Simulation summary

HSE06 on r2SCAN geometries run on amorphous InZnO_x (In/Zn = 1/2), Zn atom (bonded to 3 O; to 4 O without the defect; 1.83 Å from the defect) at an O vacancy holding one H (charge -1; as H on metal; the missing O was bonded to 4 Zn; nearest metals Zn at 1.6 Å, Zn at 1.6 Å, Zn at 1.8 Å, Zn at 2.1 Å and Zn at 3.3 Å) (remark: such values missed their lab check; a learned potential made the glass; it may ionize in a larger cell; metals trap two of the electrons, and in HSE06 such forms are almost never as stable as charge +1) finished: quadrupole coupling C_Q of ⁶⁷Zn = -17.2 MHz
HSE06 on r2SCAN geometries run on a-InGaZnO (In:Ga:Zn = 5:1:6), Zn atom (bonded to 4 O; 2.81 Å from the defect) at interstitial H (charge -1; as a hydroxyl; nearest metals In at 2.7 Å, Zn at 2.7 Å, Ga at 2.8 Å, Zn at 2.8 Å and Zn at 3.3 Å) (remark: such values missed their lab check; a learned potential made the glass; it may ionize in a larger cell; metals trap two of the electrons, and in HSE06 such forms are almost never as stable as charge +1) finished: quadrupole coupling C_Q of ⁶⁷Zn = 19.2 MHz
LAK on r2SCAN geometries run on amorphous Ga-Zn oxide (Ga:Zn = 1:5), Zn atom (bonded to 4 O; 2.87 Å from the defect) at an O vacancy holding two H (charge 0; as two H on metals; the missing O was bonded to 4 Zn; nearest metals Zn at 1.6 Å, Zn at 2.1 Å, Zn at 2.1 Å, Zn at 2.7 Å and Zn at 3.5 Å) (remark: such values missed their lab check; a learned potential made the glass; includes a lasting rearrangement of the glass) finished: quadrupole coupling C_Q of ⁶⁷Zn = 17.5 MHz
HSE06 on r2SCAN geometries run on amorphous InGaZnO4 (cooled at 3 K/ps), Zn atom (bonded to 4 O; 3.76 Å from the defect) at an O vacancy holding one H (charge -1; as H on metal; the missing O was bonded to 3 Ga; nearest metals Ga at 1.7 Å, Ga at 2.0 Å, Ga at 2.2 Å, Ga at 3.0 Å and Zn at 3.3 Å) (remark: such values missed their lab check; a learned potential made the glass; metals trap two of the electrons, and in HSE06 such forms are almost never as stable as charge +1) finished: quadrupole coupling C_Q of ⁶⁷Zn = 13.9 MHz
LAK on r2SCAN geometries run on amorphous Ga-Zn oxide (Ga:Zn = 1:2), Zn atom (bonded to 4 O; 2.55 Å from the defect) at interstitial H (charge +1; as a hydroxyl; nearest metals Zn at 2.2 Å, Ga at 2.5 Å, Zn at 2.5 Å, Zn at 2.9 Å and Ga at 3.0 Å) (remark: such values missed their lab check; a learned potential made the glass) finished: quadrupole coupling C_Q of ⁶⁷Zn = 22.6 MHz
r²SCAN run on amorphous In-Zn oxide (In:Zn = 1:3), Zn atom (bonded to 4 O; 3.97 Å from the defect) at interstitial H (charge -1; as H on metal; nearest metals Zn at 1.6 Å, Zn at 1.7 Å, Zn at 2.7 Å, In at 2.9 Å and Zn at 3.2 Å) (remark: such values missed their lab check; a learned potential made the glass; usually not the lowest form at this charge; includes a lasting rearrangement of the glass) finished: quadrupole coupling C_Q of ⁶⁷Zn = 15.0 MHz, field-gradient asymmetry η = 0.69
LAK on r2SCAN geometries run on amorphous InZnO_x (In/Zn = 1/5), Zn atom (bonded to 5 O at 1.99 to 2.21 Å), quenched structure 5, no defects (remark: such values missed their lab check; a learned potential made the glass) finished: quadrupole coupling C_Q of ⁶⁷Zn = 13.8 MHz
LAK on r2SCAN geometries run on amorphous Ga-Zn oxide (Ga:Zn = 1:1), Zn atom (bonded to 4 O; 3.53 Å from the defect) at interstitial H (charge -1; as a hydroxyl; nearest metals Zn at 2.4 Å, Zn at 2.5 Å, Ga at 2.6 Å, Ga at 2.7 Å and Zn at 2.7 Å) (remark: such values missed their lab check; a learned potential made the glass; metals trap two of the electrons; includes a lasting rearrangement of the glass) finished: quadrupole coupling C_Q of ⁶⁷Zn = 12.8 MHz
HSE06 on r2SCAN geometries run on a-InGaZnO (In:Ga:Zn = 1:1:2), Zn atom (bonded to 4 O; 3.20 Å from the defect) at an O vacancy (charge +2; the missing O was bonded to 1 In, 1 Ga and 1 Zn; nearest metals In at 2.2 Å, Ga at 2.3 Å, Zn at 2.4 Å, Zn at 3.2 Å and Zn at 3.3 Å) (remark: such values missed their lab check; a learned potential made the glass; the sign means little, as η is near 1) finished: quadrupole coupling C_Q of ⁶⁷Zn = -33.0 MHz
r2SCAN with semicore states run on a-InGaZnO (In:Ga:Zn = 2:1:3), Zn atom (bonded to 5 O at 1.89 to 2.41 Å), quenched structure 4, no defects (remark: such values missed their lab check; a learned potential made the glass) finished: quadrupole coupling C_Q of ⁶⁷Zn = -23.7 MHz
HSE06 on r2SCAN geometries run on a-InGaZnO (In:Ga:Zn = 1:3:6), Zn atom (bonded to 4 O; 2.77 Å from the defect) at interstitial H (charge +1; as a hydroxyl; nearest metals Zn at 2.2 Å, Zn at 2.4 Å, Ga at 2.4 Å, In at 2.7 Å and Zn at 2.8 Å) (remark: such values missed their lab check; a learned potential made the glass) finished: quadrupole coupling C_Q of ⁶⁷Zn = -15.8 MHz
HSE06 on r2SCAN geometries run on a-InGaZnO (In:Ga:Zn = 1:4:1), Zn atom (bonded to 4 O; 2.88 Å from the defect) at an O vacancy holding two H (charge 0; as two H on metals; the missing O was bonded to 3 Ga; nearest metals Ga at 2.1 Å, Ga at 2.3 Å, Ga at 2.9 Å, Zn at 3.0 Å and Ga at 3.2 Å) (remark: such values missed their lab check; a learned potential made the glass; includes a lasting rearrangement of the glass) finished: quadrupole coupling C_Q of ⁶⁷Zn = 8.9 MHz
LAK on r2SCAN geometries run on amorphous GaZnO_x (Ga/Zn = 2/1), Zn atom (bonded to 4 O and 1 H; to 4 O without the defect; 1.98 Å from the defect) at an O vacancy with one H 3.5 Å away (charge -1; as H on metal; the missing O was bonded to 2 Ga and 1 Zn; the metals nearest to the vacant site are Ga at 1.3 Å, Ga at 1.8 Å, Zn at 2.1 Å, Ga at 3.2 Å and Ga at 3.5 Å) (remark: such values missed their lab check; a learned potential made the glass; metals trap two of the electrons; the sign means little, as η is near 1) finished: quadrupole coupling C_Q of ⁶⁷Zn = 16.5 MHz
LAK on r2SCAN geometries run on amorphous InZnO_x (In/Zn = 2/1), Zn atom (neighbours O at 1.96, 2.07, 2.14 and 2.16 Å; H at 1.82 Å; nearest metal Zn at 2.96 Å; 1.82 Å from the defect) at two interstitial H from a split H2 (charge 0; as one H on metal and a hydroxyl; the metals nearest to either H are Zn at 1.8 Å, In at 2.0 Å, Zn at 2.5 Å, In at 2.6 Å and In at 2.6 Å) (remark: such values missed their lab check; a learned potential made the glass; the sign means little, as η is near 1) finished: quadrupole coupling C_Q of ⁶⁷Zn = 20.8 MHz, field-gradient asymmetry η = 0.98
LAK on r2SCAN geometries run on a-InGaZnO (In:Ga:Zn = 1:2:1), Zn atom (bonded to 5 O at 1.94 to 2.23 Å), quenched structure 5, no defects (remark: such values missed their lab check; a learned potential made the glass) finished: quadrupole coupling C_Q of ⁶⁷Zn = -13.8 MHz
LAK on r2SCAN geometries run on a-InGaZnO (In:Ga:Zn = 2:1:2), Zn atom (bonded to 4 O; 2.90 Å from the defect) at an O vacancy holding one H (charge +1; as H on metal; the missing O was bonded to 2 In and 1 Zn; nearest metals In at 2.0 Å, Zn at 2.1 Å, In at 2.1 Å, Zn at 2.9 Å and Ga at 3.6 Å) (remark: such values missed their lab check; a learned potential made the glass) finished: quadrupole coupling C_Q of ⁶⁷Zn = 14.6 MHz